ordered In$_{0.8}$Ga$_{0.2}$Te (Immm); PBEsol (remark: without LO-TO splitting); highest zone-center phonon frequency: 122 cm-1
Mg2CuAl (P63/mmc); PET-OMat-S (machine-learned potential) (remark: without LO-TO splitting); highest zone-center phonon frequency: 312 cm-1
Mn$_{2}$PbBr$_{6}$ (C2/m); rVV10 (remark: without LO-TO splitting); highest zone-center phonon frequency: 185 cm-1
Sc3AgIn2 (P4/mmm); PET-MAD-S 1.6 (machine-learned potential) (remark: without LO-TO splitting); highest zone-center phonon frequency: 206 cm-1
MnRu3 (Pmmn); PET-OMat-S (machine-learned potential) (remark: without LO-TO splitting); highest zone-center phonon frequency: 257 cm-1
Ga$_{2}$Mg$_{2}$S$_{2}$Se$_{3}$ (P$\bar{3}$m1); PET-OMat-S+D3(BJ) (machine-learned potential) (remark: without LO-TO splitting); highest zone-center phonon frequency: 446 cm-1
YAlN2 (Pna21); PET-OMat-S (machine-learned potential) (remark: without LO-TO splitting); highest zone-center phonon frequency: 721 cm-1
Hf$_{2}$CSi (P6$_{3}$/mmc); PET-OMat-S (machine-learned potential) (remark: without LO-TO splitting); highest zone-center phonon frequency: 591 cm-1
SnPd$_{2}$BaSb (P4/nmm); PET-MAD-S 1.6 (machine-learned potential) (remark: without LO-TO splitting); highest zone-center phonon frequency: 159 cm-1
Co$_{2}$Fe$_{3}$Mn$_{2}$ (C2/m); MACE-MPA-0 (machine-learned potential) (remark: without LO-TO splitting); highest zone-center phonon frequency: 258 cm-1
Ag$_{6}$Au$_{7}$ (R$\bar{3}$m); PBEsol (remark: without LO-TO splitting); highest zone-center phonon frequency: 223 cm-1
GaCo$_{2}$Ge (Fm$\bar{3}$m); SevenNet-0 (machine-learned potential) (remark: without LO-TO splitting); highest zone-center phonon frequency: 200 cm-1
SnZrS$_{3}$Se (Pmn2$_{1}$); rVV10 (remark: without LO-TO splitting); highest zone-center phonon frequency: 319 cm-1
ZrCr$_{2}$S$_{4}$ (C2/m); PBEsol (remark: without LO-TO splitting); highest zone-center phonon frequency: 367 cm-1
ordered Hg$_{0.5}$Zn$_{0.5}$Se (Cm); PET-MAD-S 1.6 (machine-learned potential) (remark: without LO-TO splitting); highest zone-center phonon frequency: 212 cm-1
InY$_{8}$Se$_{4}$ (I4/m); PET-OMat-S (machine-learned potential) (remark: without LO-TO splitting); highest zone-center phonon frequency: 226 cm-1
PtSbAs (P2$_{1}$3); PET-MAD-S 1.6 (machine-learned potential) (remark: without LO-TO splitting); highest zone-center phonon frequency: 240 cm-1
Fe5O8 (C2/m); MACE-MPA-0 (machine-learned potential) (remark: without LO-TO splitting); highest zone-center phonon frequency: 549 cm-1
Fe$_{2}$GeO$_{5}$ (Cmcm); PBEsol (remark: without LO-TO splitting); highest zone-center phonon frequency: 748 cm-1
Al$_{5}$Fe (Pmma); MACE-MPA-0 (machine-learned potential) (remark: without LO-TO splitting); highest zone-center phonon frequency: 363 cm-1
La2InGa (P4/mmm); PET-OMat-S (machine-learned potential) (remark: without LO-TO splitting); highest zone-center phonon frequency: 110 cm-1
Zn$_{6}$Zr$_{2}$Sc (P6/mmm); PBEsol (remark: without LO-TO splitting); highest zone-center phonon frequency: 243 cm-1
In$_{2}$Ba$_{3}$Ge$_{4}$ (C2/m); PET-OMat-S (machine-learned potential) (remark: without LO-TO splitting); highest zone-center phonon frequency: 177 cm-1
CaKAs (P4/nmm); PBEsol (remark: without LO-TO splitting); highest zone-center phonon frequency: 228 cm-1